- NaCu3S3 [P63/mmc]: r²SCAN+rVV10 net magnetic moment μ 0.00 μB per atom
- Nb5Hf [No. 164]: anisotropic Eliashberg theory in r²SCAN anisotropic Eliashberg Tc (r2SCAN) 19.5 K
- TiNb4O5 [P4/mmm], spin-orbit: if heavy: isotropic Eliashberg theory in r²SCAN superconducting critical temperature Tc (isotropic Migdal–Eliashberg, r2SCAN, with any spin–orbit coupling correction) 0.9 K
- CdPrRbSe3 [No. 63], (041)-oriented surface: r²SCAN+rVV10 surface formation energy 0.45 J/m2
- Rh2Mg2B [No. 71]: phonons alone in r²SCAN, at 300 K r2SCAN electron mean free path at 300 K 27.0 nm
- Re2VTa2 [No. 63]: r²SCAN cell volume per atom 15.6 Å3/atom
- In4AgRh5 [No. 83]: r²SCAN cell volume per atom 16.3 Å3/atom
- SiS2 [I41/acd]: r²SCAN+rVV10 formation enthalpy -0.75 eV per atom; vs experimental value: SiS2 (Ibam): formation enthalpy = -250.6 kJ/mol (298 K)